Computed values

Crystal & System & Theory & Remark & Result \\
\hline
reaction HI* → H* + I* on Co/Si-terminated CoSi(100) precovered with 6.0 I per nm² & surface cell area 1.17 nm² & harmonic transition-state theory on RPBE//rev-vdW-DF2 & the reactant is unbound in this method, so this means little & log10 of the forward rate constant in s⁻¹ (200 °C) 1.1; log10 of the forward rate constant in s⁻¹ (300 °C) 3.1; log10 of the forward rate constant in s⁻¹ (400 °C) 4.5 \\
the reaction Ru(cymene)(tmm)* → Ru(CH2C(CH)CH2)(cymene)* + H* on Ru(0001) precovered with 1.9 tmm per nm² & 1.59 nm² cell, cymene: p-cymene, tmm: trimethylenemethane & harmonic transition-state theory on RPBE//rev-vdW-DF2 & the barrier may be too low, as DFT didn't follow the whole path; may be too fast, as any rise to the separated fragments isn't counted; the reactant is unbound in this method, so this means little & log10 of the forward rate constant in s⁻¹ (200 °C) -4.6; log10 of the forward rate constant in s⁻¹ (300 °C) -1.8; log10 of the forward rate constant in s⁻¹ (400 °C) 0.3 \\
reaction (Cp)* → cyclo[CCHCHCHCH]* + H* on Al/Cu-terminated η2-CuAl(001) (axes b < c < a) & - & harmonic transition-state theory on RPBE//rev-vdW-DF2 & - & log10 of the forward rate constant in s⁻¹ (200 °C) -0.2; log10 of the forward rate constant in s⁻¹ (300 °C) 2.1; log10 of the forward rate constant in s⁻¹ (400 °C) 3.7; log10 of the backward rate constant in s⁻¹ (300 °C, per site at unit coverages) 2.8 \\
dissociation of adsorbed cyclo[C(CH3)(SiH3)CHCHCHCH] into adsorbed cyclo[C(CH3)(SiH2)CHCHCHCH] and adsorbed H on the Si-terminated ZrSi2(021) slab (axis convention c < a < b) & - & harmonic transition-state theory on RPBE//rev-vdW-DF2 & the reactant is unbound in this method, so this means little & log10 of the forward rate constant in s⁻¹ (200 °C) 11.6; log10 of the forward rate constant in s⁻¹ (300 °C) 11.9; log10 of the forward rate constant in s⁻¹ (400 °C) 12.1 \\
reaction HCl* → Cl* + H* on Al-terminated γ-TiAl(110) precovered with 11.0 Cl per nm² & surface cell area 1.37 nm² & harmonic transition-state theory on rev-vdW-DF2 & this method missed its lab check on clean surfaces' barriers; the surface itself rearranges; the layer rearranges into a lower form than its reference; the layer has a lower arrangement that the search missed; counts from the reactant's rearranged layer; the top may be too high, as its layer is in a higher form than the reactant's; may include a further rebuilding of the surface; the layer is metastable & log10 of the forward rate constant in s⁻¹ (200 °C) -10.4; log10 of the forward rate constant in s⁻¹ (300 °C) -6.7; log10 of the forward rate constant in s⁻¹ (400 °C) -4.0 \\
reaction Ti(N(CH3)2)4* → Ti(CH3NCH2)(N(CH3)2)3* + H* on Si-terminated C54-TiSi2(111) precovered with 5.5 I per nm² & surface cell area 1.82 nm² & harmonic transition-state theory on rev-vdW-DF2 & this method missed its lab check on clean surfaces' barriers; the barrier may be too high, as the path starts above the reactants' lowest state; may be too fast, as any rise to the separated fragments isn't counted & log10 of the forward rate constant in s⁻¹ (200 °C) 5.0; log10 of the forward rate constant in s⁻¹ (300 °C) 6.3; log10 of the forward rate constant in s⁻¹ (400 °C) 7.1 \\
the reaction Ir(C2H4)2(Cp)* → Ir(C2H4)2* + (Cp)* on Ir(111) precovered with 3.7 NH per nm² & 1.61 nm² cell & harmonic transition-state theory on RPBE//rev-vdW-DF2 & the layer has a lower arrangement that the search missed; the search may have missed a lower arrangement of the layer; a lower path, on which other bonds change too, may exist; the saddle is mainly another motion than the bond's breaking; may be too fast, as any rise to the separated fragments isn't counted & log10 of the forward rate constant in s⁻¹ (200 °C) -11.6; log10 of the forward rate constant in s⁻¹ (300 °C) -7.4; log10 of the forward rate constant in s⁻¹ (400 °C) -4.4; log10 of the reaction probability per collision from the gas (300 °C, if the layer doesn't block it) -26.4 \\
splitting of adsorbed SiH4 into adsorbed SiH3 and one hydrogen adatom on Si-terminated NbSi2(10-12) with silicon predeposited at an areal density of 13.7 atoms/nm² & surface cell area 1.53 nm² & harmonic transition-state theory on rev-vdW-DF2 & this method missed its lab check on clean surfaces' barriers; the layer has a lower arrangement that the search missed & log10 of the forward rate constant in s⁻¹ (200 °C) 5.2; log10 of the forward rate constant in s⁻¹ (300 °C) 6.2; log10 of the forward rate constant in s⁻¹ (400 °C) 6.9; log10 of the backward rate constant in s⁻¹ (300 °C, per site at unit coverages) 0.5; log10 of the reaction probability per collision from the gas (300 °C) -5.0 \\